First-principles data

## cubic C (space group Fd-3m), O–O defect pair (O_{C}–O_{C}), charge -1, Cs but nearly C2h symmetry
RPBE at r2SCAN's lattice results
average O–C bond length (2 bonds) for the defect O atom closer to its nearest C: 1.388 Å
mean O–C distance over 2 neighbors of the defect O with the longer nearest-C distance: 1.388 Å